Calculated properties

compound, case, theory, remark, shortest pseudocubic lattice constant [Å], middle pseudocubic lattice constant [Å], longest pseudocubic lattice constant [Å], volume per formula unit [Å³], largest displacement from an ideal site [Å]
BiScO3 perovskite, unstressed R3c structure, r²SCAN+rVV10, not checked against measurements, 4.076, 4.076, 4.076, 67.71, 0.75